tetragonal CrCuGa2Rh4 (P4/mmm), at 5 GPa by HSE → DOS within ~0.4 eV of EF 0.260 states/eV per atom, maximum local spin moment 2.985 Bohr magnetons